First-principles data

tetragonal PtCdSb3 [I4mm], ultrathin sheet, 2 layers thick | r2SCAN | calculated electronic band gap: 0.00 eV